| Formula | Symmetry | Method | Imaginary part of the interband dielectric function at 0.5 eV | Imaginary part of the interband dielectric function at 0.75 eV | Imaginary part of the interband dielectric function at 1 eV | Imaginary part of the interband dielectric function at 1.25 eV | Imaginary part of the interband dielectric function at 1.5 eV | Imaginary part of the interband dielectric function at 2 eV |
|---|---|---|---|---|---|---|---|---|
| PtZnBi intermetallic | F4̄3m, no. 216 | r²SCAN | 64 | 25 | 13 | 10 | 13 | 18 |
| manganese nickel ruthenium germanide (MnNiRuGe) | F4̄3m, no. 216 | r²SCAN | 31 | 14 | 10 | 13 | 17 | 21 |
| Ca₃Ga₃Al intermetallic | C2/m, no. 12 | r²SCAN | 42 | 30 | 19 | 24 | 27 | 18 |
| barium iridium nitride (Ba₂IrN) | I4̄2d, no. 122 | r2SCAN+rVV10 | 26 | 34 | 18 | 10 | 8.7 | 8.3 |